Calculated properties

crystal  symmetry  system  method  result  expt.
CaCo2P2  I4/mmm  (100) surface, 3.8 Å film  LDA  work function 4.2 eV  -
Pb3SSeTe  P3m1  (11-20) face, film thickness 6.4 Å  MACE-MPA-0 (machine-learned potential)  surface energy 0.4 J/m²  -
lithium iron phosphide LiFeP  P4/nmm  S_P, sublattice concentration 1/8  GGA-PBE  substitution energy -0.1 eV  -
monoclinic hafnium dioxide  -  (001) face, film thickness 5.2 Å  r²SCAN  electron affinity 2.6 eV  HfO2 (phase not stated): electron affinity = 2.7 eV